DFT results

When Cu2Cr3HfS8 [Pmna, No. 53] (evaluated at temperature T = 600 K) is calculated with r2SCAN meta-GGA (remark: metallic, and in good metals electrons carry most of the heat; the lattice part leaves out scattering by electrons, so may be too high), the intragrain lattice thermal conductivity along a for a grain size of 100 nm is 2.1 W m⁻¹ K⁻¹, the κ_L ∥ b (within one 100 nm grain) is 1.7 W m⁻¹ K⁻¹ and the lattice thermal conductivity κ_L of an individual 100 nm crystallite along the c axis is 1.9 W m⁻¹ K⁻¹.